DFT results

compound	case	theory	remark	ε<sub>∞</sub>,aa	relative permittivity at optical frequencies for E ∥ b	c-axis electronic dielectric constant
Sr<sub>4</sub>Ti<sub>3</sub>O<sub>10</sub> member of the Ruddlesden-Popper homologous series	(001) film clamped to the lattice of SrMoO3, space group Aea2, the ideal Ruddlesden-Popper cell's axes a ≤ b	PBEsol on r²SCAN+rVV10 geometries	this method missed its lab check; its symmetry isn't settled	5.46	5.46	5.47
TiO<sub>2</sub>:Al (rutile, 2 Al_Ti + 1 V_O in 8 f.u.)	lowest arrangement found, (110) film at 0% biaxial strain, space group Cm, the ideal rutile cell's axes a ≤ b	PBEsol	the same calculation in PBEsol on the r2SCAN+rVV10 structure missed its lab check	5.51	5.51	6.46
rutile TiO2 with 2 Ce for Ti in 8 formula units	one quasi-random cell, stress-free, space group P1, the ideal rutile cell's axes a ≤ b	PBEsol	the same calculation in PBEsol on the r2SCAN+rVV10 structure missed its lab check; the rutile cell is partly reconstructed	6.71	6.66	8.04
rutile polymorph of TiO<sub>2</sub>	(100) film at 0% biaxial strain, space group P42/mnm, the ideal rutile cell's axes	LDA	the same calculation in PBEsol on the r2SCAN+rVV10 structure missed its lab check	7.44	7.44	8.87
Ti-site-substituted SrTiO<sub>3</sub> in the perovskite structure (5 Sn per 8 f.u.)	one quasi-random cell, stress-free, space group P1, pseudocubic axes a ≤ b ≤ c	PBEsol	the same calculation in PBEsol on the r2SCAN+rVV10 structure missed its lab check	4.81	4.81	4.87
SrTiO<sub>3</sub>/BaZrO<sub>3</sub> superlattice (perovskite structure, (110) orientation)	1 and 1 cation planes in turn, stress-free, space group Fmm2, pseudocubic axes a ≤ b	PBEsol on r²SCAN+rVV10 geometries	this method missed its lab check	5.33	5.33	4.94
CaTiO<sub>3</sub> perovskite containing 1 titanium vacancy and 2 oxygen vacancies per 8 formula units	lowest arrangement found, stress-free, space group P1, pseudocubic axes a ≤ b ≤ c	PBEsol	the same calculation in PBEsol on the r2SCAN+rVV10 structure missed its lab check	5.31	5.38	5.34
Zr-doped rutile TiO<sub>2</sub> (1 Zr replacing Ti in 8 formula units)	(110) film clamped to the lattice of MoO2, space group Cm, the ideal rutile cell's axes a ≤ b	PBEsol on r²SCAN+rVV10 geometries	this method missed its lab check; for one orientation of the dopants	6.17	6.17	7.71
perovskite (CaTiO<sub>3</sub>)_8 containing 2 Ca-site La and 2 Ti-site Ga	one quasi-random cell, stress-free, space group Pm, pseudocubic axes a ≤ b ≤ c	LDA	the same calculation in PBEsol on the r2SCAN+rVV10 structure missed its lab check	5.83	5.83	5.70
Hf-doped rutile TiO<sub>2</sub> (1 Hf replacing Ti in 8 formula units)	(110) film clamped to the lattice of SnO2, space group Cm, the ideal rutile cell's axes a ≤ b	PBEsol on r²SCAN+rVV10 geometries	this method missed its lab check; functionals give different space groups; for one orientation of the dopants	6.40	6.40	7.12
Ti-site-substituted SrTiO<sub>3</sub> in the perovskite structure (7 Zr per 8 f.u.)	one quasi-random cell, stress-free, space group P-1, pseudocubic axes a ≤ b ≤ c	LDA	the same calculation in PBEsol on the r2SCAN+rVV10 structure missed its lab check	4.82	4.84	4.86
layered perovskite Sr<sub>3</sub>Ti<sub>2</sub>O<sub>7</sub> (Ruddlesden-Popper) with 2 La in place of Sr and 2 Al in place of Ti for every 2 formula units	lowest arrangement found, stress-free, space group P21/m, the ideal Ruddlesden-Popper cell's axes a ≤ b	PBEsol	the same calculation in PBEsol on the r2SCAN+rVV10 structure missed its lab check; its symmetry isn't settled	4.86	4.86	4.68
TiO<sub>2</sub>/ZrO<sub>2</sub> superlattice (anatase structure, (001) orientation)	2 and 2 cation planes in turn, stress-free, space group P21/m, the ideal anatase cell's axes a ≤ b	PBEsol on r²SCAN+rVV10 geometries	this method missed its lab check	5.48	5.28	5.08
rutile polymorph of TiO<sub>2</sub>	(111) film strained 25% of the way to the lattice of SnO2, space group C2, the ideal rutile cell's axes a ≤ b	PBEsol	the same calculation in PBEsol on the r2SCAN+rVV10 structure missed its lab check; its symmetry isn't settled	7.03	7.03	8.69
perovskite SrHfO3 with 1 Ta for Hf and 1 N for O in 8 formula units	lowest arrangement found, stress-free, space group P1, pseudocubic axes a ≤ b ≤ c	LDA	the same calculation in PBEsol on the r2SCAN+rVV10 structure missed its lab check	4.59	4.62	4.81
perovskite SrTiO3 with 1 Ga for Ti and 1 F for O in 8 formula units	lowest arrangement found, stress-free, space group Pm, pseudocubic axes a ≤ b ≤ c	LDA	the same calculation in PBEsol on the r2SCAN+rVV10 structure missed its lab check	5.86	5.68	5.90
rutile TiO2 with 1 Be for Ti and 1 O vacancy in 8 formula units	lowest arrangement found, stress-free, space group P1, the ideal rutile cell's axes a ≤ b	LDA	the same calculation in PBEsol on the r2SCAN+rVV10 structure missed its lab check	6.00	5.99	6.81
Hf-doped rutile TiO<sub>2</sub> (1 Hf replacing Ti in 8 formula units)	(110) film at -2% biaxial strain, space group C2/m, the ideal rutile cell's axes a ≤ b	PBEsol	the same calculation in PBEsol on the r2SCAN+rVV10 structure missed its lab check; for one orientation of the dopants	6.72	6.72	8.00
perovskite polymorph of KNbO<sub>3</sub>	(001) film at -2% biaxial strain, space group P4mm, pseudocubic axes a ≤ b	PBEsol	the same calculation in PBEsol on the r2SCAN+rVV10 structure missed its lab check	5.93	5.93	4.75
SrHfO<sub>3</sub> (perovskite, 8 f.u.) with Ta-for-Hf substitution (×2) and Sr vacancy (×1)	lowest arrangement found, stress-free, space group P1, pseudocubic axes a ≤ b ≤ c	LDA	the same calculation in PBEsol on the r2SCAN+rVV10 structure missed its lab check	4.57	4.56	4.62
perovskite polymorph of SrTiO<sub>3</sub>	(111) film at +3% biaxial strain, space group Cc, pseudocubic axes a ≤ b ≤ c	LDA	the same calculation in PBEsol on the r2SCAN+rVV10 structure missed its lab check	5.91	6.08	6.05
gallium- and tantalum-doped TiO<sub>2</sub> anatase (4 Ga and 4 Ta in place of titanium in 8 formula units)	lowest arrangement found, stress-free, space group P2/c, the ideal anatase cell's axes a ≤ b	LDA	the same calculation in PBEsol on the r2SCAN+rVV10 structure missed its lab check	4.47	4.47	4.50
perovskite SrTiO3 with 1 In for Ti and 1 Ta for Ti in 4 formula units	lowest arrangement found, stress-free, space group P1, pseudocubic axes a ≤ b ≤ c	PBEsol on r²SCAN+rVV10 geometries	this method missed its lab check	5.14	5.15	5.19
rutile TiO2 with 1 In for Ti and 1 Cl for O in 8 formula units	lowest arrangement found, stress-free, space group Cm, the ideal rutile cell's axes a ≤ b	PBEsol	the same calculation in PBEsol on the r2SCAN+rVV10 structure missed its lab check	6.23	6.14	7.15
Ge-substituted anatase TiO<sub>2</sub> (3 Ge on Ti sites per 8 formula units)	one quasi-random cell, stress-free, space group P2, the ideal anatase cell's axes a ≤ b	PBEsol on r²SCAN+rVV10 geometries	this method missed its lab check	5.64	5.64	5.58
a (100) superlattice of anatase TiO2 and GeO2	1 and 1 cation planes in turn, stress-free, space group P21/m, the ideal anatase cell's axes	PBEsol	the same calculation in PBEsol on the r2SCAN+rVV10 structure missed its lab check	5.37	5.37	5.17
TiO<sub>2</sub> in the rutile structure with Ti partially replaced by Sc and Ta (1 and 1, respectively, in 16 formula units)	lowest arrangement found, stress-free, space group Fmm2, the ideal rutile cell's axes a ≤ b	LDA	the same calculation in PBEsol on the r2SCAN+rVV10 structure missed its lab check	7.11	7.11	8.38
perovskite (CaTiO<sub>3</sub>)_8 containing 1 Ti-site Y and 1 O-site F	lowest arrangement found, stress-free, space group P1, pseudocubic axes a ≤ b ≤ c	PBEsol	the same calculation in PBEsol on the r2SCAN+rVV10 structure missed its lab check	5.51	5.52	5.30
TiO<sub>2</sub> in the rutile structure with In on 2 of the Ti sites and Li on 2 of the interstitial sites in 8 formula units	lowest arrangement found, stress-free, space group C2, the ideal rutile cell's axes a ≤ b	PBEsol	the same calculation in PBEsol on the r2SCAN+rVV10 structure missed its lab check	5.53	5.62	6.53
perovskite polymorph of SrHfO<sub>3</sub>	(110) film at 0% biaxial strain, space group P-1, pseudocubic axes a ≤ b	LDA	the same calculation in PBEsol on the r2SCAN+rVV10 structure missed its lab check	4.44	4.47	4.47
perovskite (SrTiO<sub>3</sub>)_4 containing 1 Sr-site La and 1 Ti-site Al	lowest arrangement found, (001) film clamped to the lattice of SrVO3, space group P2, pseudocubic axes a ≤ b	PBEsol on r²SCAN+rVV10 geometries	this method missed its lab check; for one orientation of the dopants	5.67	5.80	5.69
TiO<sub>2</sub>:Y (rutile, 2 Y_Ti + 1 V_O in 8 f.u.)	lowest arrangement found, (001) film at 0% biaxial strain, space group Imm2, the ideal rutile cell's axes a ≤ b	PBEsol	the same calculation in PBEsol on the r2SCAN+rVV10 structure missed its lab check	5.32	5.32	5.90